According to binary-encounter-Bethe (BEB) theory on G0W0 levels//ωB97X-D3(BJ), gaseous Sb(vinyl)2 (name: divinylantimony) (remark: this method missed its lab check) has a total electron-impact ionization cross section at the peak of 15.8 Å².
At the r²SCAN on HSE06 geometries level, an In vacancy neighboring a substitutional N impurity at the O site in IGZO (InGaZnO4) (space group P2/m) (Ga and Zn ordered in rows, charge -1, spin 1/2, on the In site with 6 O at a mean 2.19 Å and the O site with 1 Ga and 3 In at a mean 2.15 Å, about C1 symmetry, nucleus: N with 1 O at 1.35 Å, 1 Ga at 2.00 Å and 1 In at 2.23 Å, part of the defect and with the most spin) (remark: this charge is never the stable one; in a test radical the isotropic part was over 25% off the all-electron value) shows a ¹⁴N isotropic hyperfine coupling constant of 56.6 MHz and a dipolar hyperfine coupling T of ¹⁴N (A∥ = A_iso + 2T) of 36.3 MHz.
At the HSE06-D3(BJ)//r²SCAN+rVV10 level, the reaction N-H* + Si(NCO)4 → N-Si(NCO)3* + HNCO (first ligand exchange) on (0001) face of β-Si3N4 bearing 6.0 NH2 and 6.0 NH per 100 Å² (in-plane supercell area of 1.50 nm²) shows a calculated thin-slab band gap with surface states for the starting surface of 4.14 eV, an E_HOMO − E_vac of the slab before the reaction step of -4.87 eV, a position of the initial slab's lowest empty electronic state relative to E_vac of -0.73 eV, a calculated HOMO–LUMO gap of the thin slab after reaction (including surface states, any gaseous by-product removed) of 4.50 eV, a vacuum-aligned highest occupied eigenvalue of the slab in the final state without any gas-phase product of -5.53 eV and a lowest unoccupied eigenvalue of the final-state slab (E_vac = 0, any gas-phase product removed) of -1.03 eV.
According to rev-vdW-DF2//r²SCAN+rVV10, the reaction NH3(g) + CH3* → NH2* + CH4(g) (exchange with a surface group; the molecule's H atom bonds to the surface group's C atom, and the rest of the molecule stays on the surface) at a surface Ga atom on otherwise clean GaN(10-10), with one Al atom in the nearest like top site that isn't bonded to the site (a neighbouring N bears H, 1.32 nm² cell) (remark: not checked against measurements) has an adsorption energy of the reactant before it reacts (negative values mean binding) of -1.88 eV, a reaction energy with both reactants and products at infinite separation of -0.82 eV and a reaction energy from separated reactants to adsorbed products, before desorption of -0.60 eV.
At the r²SCAN+rVV10 level, a C atom (bonded to H and 2 C; one of 5 alike) of intact adsorbed SiPh(OMe)3 on dehydrated a-SiO2 (strained, exposed Si sites, 1.4 free OH nm⁻²) (surface coverage 0.69 nm⁻²) (remark: one small patch, and a learned potential made the glass; the surface is metastable, as it has a lower form; at best metastable, as a reacted form is lower) shows a C-H bond distance of 1.08 Å, a r(C-C) of 1.39 Å and a vertical distance above the highest heavy atom of the adsorbate-free surface of 3.4 Å.
According to r²SCAN+rVV10, the reaction Zr* + 4 F* + 3 Si(CH3)3(OCH3)(g) → Zr vacancy + ZrF(OCH3)3(g) + 3 SiF(CH3)3(g) at a top Zr atom (originally bonded to 6 F) on β-phase ZrF4(-111) (surface area of 1.80 nm² per cell) (remark: this method missed its lab check on which materials etch) has a net reaction energy per atom removed of 2.46 eV.
According to DFT (LDA), wurtzite AlN doped with Hf (6.25% of cation sites), charge-compensated by cation vacancies (2.08% of cation sites) ((0001) layer under equibiaxial strain of -2%, one Al44Hf3N48 special quasi-random cell, domain-wall-free polarity inversion through the h-BN-like layered structure) (remark: the same calculation in r2SCAN+rVV10 missed its lab check; real films switch at far lower fields) has an intrinsic switching field from the maximum slope of the energy path, forward of 37.6 MV/cm and an intrinsic Ec from the steepest slope of the path (backward) of 37.6 MV/cm.
According to r²SCAN+rVV10//rev-vdW-DF2, the reaction PtO(MeCp)* → Pt(MeCp)* + O* on Pt(111) (remark: the same calculation in rev-vdW-DF2 missed its lab check; an adsorbate's ring lies on the surface, and has nearly left its metal) has an activation energy from the adsorbed reactant of 0.29 eV.
According to r²SCAN+rVV10, the ligand transfer F* + SiFCl3 → Cl* + SiF2Cl2, which hands Cl to a top Hf atom (originally bonded to 5 F and 3 O) on HfO2(-111) (monoclinic, fluorinated surface, 18.3 F/nm²) (surface area of 1.31 nm² per cell) (remark: other bonds change too; the product has a lower form; the starting site has a lower form; the surface is metastable, as it has a lower form) has a zero-point energy correction to the reaction energy, from separated reactants to separated products of 0.01 eV.
At the DFT-r2SCAN level, S_Si–H complex near the SiO2/Si(001) interface (model 3) (in the silicon, 3.7 Å away from interface 1) (remark: one site in one model; not checked against measurements) shows a binding energy Eb referenced to an isolated H atom, positive for a bound state, with the defect charge unchanged at +1 of 2.91 eV, a binding energy Eb referenced to an isolated H atom, positive for a bound state, with the defect charge unchanged at 0 of 2.53 eV, a BE relative to gas-phase atomic H (EF − EV = 0 in Si, positive = favorable binding) of 2.91 eV, a hydrogen binding energy referenced to the free atom for a Fermi level in the middle of the silicon band gap (positive when bound) of 2.91 eV and a dissociation energy to release a free H atom with the Fermi level at the CBM of Si (positive if bound) of 2.64 eV.
According to r²SCAN on HSE06 geometries, Si on Al's site next to Si on Al's site in theta-Al2O3 (space group C2/m) (charge +1, spin 1/2, on the Al site with 4 O at a mean 1.77 Å and the Al site with 4 O at a mean 1.77 Å, about Cs symmetry, nucleus: Al with 6 O at 1.85 to 1.99 Å, 3.28 Å from the atom with the most spin, mean of 2 alike) (remark: this charge is never the stable one) has a quadrupole coupling constant CQ(²⁷Al) of 4.03 MHz and a net spin within the atom's Voronoi cell of 0.008 electrons.
At the DFT-HSE06 level, a substitutional Cd impurity at the Ga site neighboring a substitutional Cd impurity at the Ga site in wurtzite gallium nitride (energetically preferred configuration in each charge state) (remark: the spin is unsure; not checked against measurements) shows a ΔEf (q = +1, EF = E_VBM) at a hydrostatic volume change ΔV/V0 = -1.5% of 326 meV, a ΔEf (q = +1, EF = E_VBM) at a hydrostatic volume change ΔV/V0 = +1.5% of -320 meV, a formation energy at -2% (001) biaxial strain relative to the unstrained crystal, charge state +1, Fermi level at the valence band maximum of 637 meV, a formation energy at +2% (001) biaxial strain relative to the unstrained crystal, charge state +1, Fermi level at the valence band maximum of -610 meV, a strain-induced shift in formation energy for the lowest-energy defect orientation, uniaxial stress along [100], -1% strain, q = +1, EF = E_VBM of 92 meV and a strain-induced shift in formation energy for the lowest-energy defect orientation, uniaxial stress along [100], +1% strain, q = +1, EF = E_VBM of -129 meV.
At the DFT-r2SCAN level, C_O-H complex near the a-HfO2/a-In2O3 interface (6.4 angstroms inside the In2O3 (amorphous) from interface 1) (remark: one site in one model; includes a wider rearrangement of the stack; an unsure charge correction; its depth differs with its charge; not checked against measurements) shows an E_bind (> 0 if bound) relative to interstitial H 4.9 Å into amorphous In2O3, EF at VBM (a-In2O3) of -0.28 eV, a binding energy (positive if bound) relative to interstitial H 4.9 Å into the amorphous In2O3, Fermi level at mid-gap of amorphous In2O3 of -0.28 eV and a binding energy (positive if bound) relative to interstitial H 4.9 Å into the amorphous In2O3, Fermi level at the CBM of amorphous In2O3 of -0.28 eV.
At the optB88-vdW//rev-vdW-DF2 level, the reaction HfHCpCl2* → HfHCpCl* + Cl* on Hf/N-terminated HfN(100) (remark: this method puts whole depositions too far uphill) shows a ΔE_rxn (species adsorbed separately) of 0.15 eV.
According to DFT-HSE06, Ga on As's site near the interface of HfO2 on GaAs(110) (7.3 Å into the GaAs from interface 1, the upper (110) face of GaAs against HfO2, at a site bonded to 4 Ga) (remark: one site in one model) has a net spin magnetic moment in charge state -2 of 0.00 μ_B, a d(Ga–Ga), shortest bond of the Ga atom, q = -2 of 2.370 Å and an atomic charge of Ga in the intrinsic atomic orbital basis, charge state -2 of -0.39 e.
According to DFT-r2SCAN, an O atom (bonded to 3 In and 1 Zn; to 3 In and 2 Zn without the defect; 3.79 Å from the defect) at interstitial H (charge +1; as a hydroxyl; nearest metals In at 2.5 Å, In at 2.6 Å, Zn at 2.7 Å, In at 2.8 Å and Zn at 2.9 Å) in amorphous oxide of In and Zn in the atomic ratio 2:1 (remark: such values missed their lab check; a learned potential made the glass) has a NQCC C_Q for ¹⁷O of 1.83 MHz and an EFG tensor asymmetry of 0.58.
According to DFT-HSE06, a substitutional Sc impurity at the Hf site neighboring a substitutional La impurity at the Zr site in ordered Hf0.5Zr0.5O2 (space group Pc) (atomically ordered alloy, global-minimum geometry for each charge state q) (remark: not checked against measurements) has a defect relaxation volume for q = 0 of 13.2 Å^3, a biaxial strain coefficient of the formation energy, (001) plane, tensile strain positive, charge state q = 0 of -189 meV/% and a dE_f/dε (uniaxial stress ∥ [100], tensile ε > 0, q = 0) of -75 meV/%.
According to HISS, B on Si's site with added H near the interface of nitrided SiO2 on 4H-SiC(11-20) (1.9 Å into the 4H-SiC from interface 1) (remark: one site in one model; shallow levels aren't counted) has a q(EF = E_VBM), 4H-SiC of 1 e and a stable charge state for EF at the 4H-SiC conduction band minimum of 0.00 e.
At the B3LYP-D4/C-PCM level, the first transition state in the aqueous cleavage of the Si-O bond of Si(C6H5)(OH)2-OSiH3 (a cluster model of a low-k film or a silane's monolayer) by OH⁻ (3 further explicit waters, etchant at 1 mol/L, associative path; at this point: Si-O forms) shows a Si-O bond distance (bond to the leaving group) of 1.681 Å, an imag. freq. (abs. value) of 171 cm^-1, a r(Si–O, forming) of 2.404 Å and a ∠(forming bond, bond to LG) of 175 deg.
At the HSE06 ΔSCF level, an O atom (bonded to 1 H at 1.00 Å, 1 Ga at 1.81 Å and 1 In at 2.16 Å; bonded to the added H; 3.6 Å into the amorphous InGa3Zn2O8 from the interface) at N on O's site with added H (charge 0; 4.9 Å into the amorphous InGa3Zn2O8 from the interface) in a stack of amorphous InGa3Zn2O8 capped with amorphous HfO2 (remark: atoms' shifts narrowly missed their lab check; one small model of the interface; includes a wider rearrangement of the stack) shows an O 1s core-level shift relative to the same atom in the defect-free structure of 0.97 eV.
At the transition-state theory on rev-vdW-DF2 on r²SCAN+rVV10 geometries level, one Cl atom on free-standing graphene with a divacancy whose 4 rim atoms each carry one H (remark: not checked against measurements; the atom probably desorbs more easily than it passes; rough, by a factor of ten or more; no tunnelling) shows a log10 of the rate constant in s⁻¹ for crossing the barrier through the sheet from the landing site at 25 °C of -49.2 and a log10 of the rate constant in s⁻¹ for crossing the barrier through the sheet from the landing site at 400 °C of -15.1.
At the RPBE level, N diffusion along the coincidence interface of Mo(110) with N-terminated TiN(111) (matched at 14:13 surface cells, rotated by 0.8°, TiN strained by 0.2% and -2.7%) (remark: the same calculation in r2SCAN missed its lab check; an idealized interface) shows a segregation energy, E_seg, with respect to the most stable bulk site in Mo (negative for attraction) of -1.60 eV.
At the RPBE on rescaled r²SCAN geometries level, a free-standing 0.56 nm diameter [10-10] nanowire of Re (space group P63/mmc) (8 atoms per repeat, 300 K, current along the wire) (remark: not checked against measurements) shows a ballistic conductance at E − EF = -0.2 eV of 3.36 G₀, a ballistic conductance at E − EF = -0.1 eV of 2.80 G₀, a ballistic conductance at E − EF = +0.1 eV of 5.17 G₀ and a ballistic conductance at E − EF = +0.2 eV of 3.17 G₀.
According to DFT-r2SCAN, W substituting for Co at the coincidence interface of Si-terminated CoSi2(111) with Ru(0001) (substituting for Co 1.4 Å from the interface plane, one solute atom per 0.86 nm², matched at 7:13 surface cells, rotated by 5.2°, Ru strained by 2% and 2%) (remark: not checked against measurements; an idealized interface, with no sites tried inside the Ru) has a segregation energy from its most stable form, off the lattice sites beside an empty Co site, in bulk CoSi2 (negative if bound) of -1.39 eV.
At the DFT-r2SCAN level, a Si vacancy near the interface of HfO2/SiO2 on Si0.75Ge0.25(001) strained to Si (3.1 Å into the Si0.75Ge0.25 from interface 1, the upper (001) face of Si0.75Ge0.25 against SiO2) (remark: one site in one model; a metastable level in HSE06; a nearby site is lower; a lower state of another sort isn't counted; the same calculation in HSE06 missed its lab check) shows an Et − Ev (0/-1), Si0.75Ge0.25 of 0.22 eV.
According to RPBE//rev-vdW-DF2, H adatom on Ir(211) with a preadsorbed methylcyclopentadienyl coverage of 1.6 nm⁻² (in-plane cell area 1.82 nm²) (remark: the same calculation in rev-vdW-DF2 missed its lab check on clean surfaces; the clean surface's cell may differ in width) has an adsorption energy difference from the bare surface (positive if weaker) of 0.01 eV.
According to DFT-r2SCAN, an additional germanium atom in the amorphous Mo2C matrix (atom relaxed after insertion at the largest voids, unweighted mean over sites) (remark: a learned potential made the glass) has a Bader partial charge of germanium at the transition state of the lowest-activation-energy hop of -0.34 e, a Bader volume of Ge at the saddle point of the lowest-barrier hop of 14.7 Å^3, a local magnetic moment of Ge at the transition state of the lowest-barrier jump of 0 μ_B and a nearest-neighbour distance of Ge at the saddle point of the lowest-barrier hop of 2.25 Å.
At the optB86b-vdW on r²SCAN geometries level, vacancy-assisted Os migration in purple plague (AuAl2) (space group Fm-3m) (on the Al sublattice, in a pair with one Al vacancy) (remark: the same calculation in r2SCAN missed its lab check) shows an Ea for diffusion at constant cv of 0.61 eV.
At the DFT-PBEsol level, C in fcc Rh: grain-boundary diffusion, Σ9 (114)[1-10] symmetric tilt (remark: the same calculation in r2SCAN missed its lab check) shows a segregation energy, E_seg, with respect to the most stable bulk site in Rh (negative for attraction) of -0.55 eV.
According to ωB97X-D3(BJ), the reactant complex of the gas-phase protolysis Cu(dmap)2 + CH3CH(CH3)OH → Cu(CH3CH(CH3)O)(dmap) + Hdmap (doublet; Hdmap: 1-dimethylamino-2-propanol, dmap: 1-dimethylamino-2-propoxide) has a Cu–O separation for the bond that undergoes scission in the reaction of 1.89 Å, a Cu-O Mayer bond order (bond broken by the reaction) of 1.05, a H–O separation for the bond that undergoes scission in the reaction of 0.99 Å, a H-O Mayer bond order (bond broken by the reaction) of 0.90, a Cu–O distance (bond formed in the reaction) of 3.97 Å and a MBO of the Cu–O bond that forms in the reaction of 0.00.
At the rev-vdW-DF2 level, the reaction Pt(CH3)2(CO)2* → Pt(CH3)(CO)2* + CH3* on Si-terminated PtSi(011) (axes b < a < c) precovered with 5.7 Cl per nm² (in-plane cell area 1.58 nm²) (remark: this method missed its lab check on clean surfaces' barriers; the surface itself rearranges) shows an activation energy from the adsorbed reactant of 1.81 eV.
At the HSE06 at r²SCAN's lattice level, a H interstitial defect neighboring a substitutional Hf impurity at the Al site in wurtzite aluminum nitride (charge -1, C1 symmetry, local vibrational mode: the 2nd highest of 3) shows a harmonic frequency of 1492 cm^-1.